Computed values

compound & space group & case & theory & remark & top optical phonon [cm⁻¹] \\
\hline
UIrGa5 & P4/mmm & +1.5% uniaxial strain along [100] & r²SCAN & without LO-TO splitting & 246 \\
C10H6Cl2N2S2 & No. 2 & under 1 GPa pressure & rVV10 & without LO-TO splitting & 3146 \\